Formula	Space group	System	Method	Mean linear thermal expansion coefficient from 300 to 1200 K by molecular dynamics with a universal interatomic potential [10⁻⁶/K]
Np3Rh3Ga8	#44	temperature: 1200	PET-OMat, by classical dynamics	18.4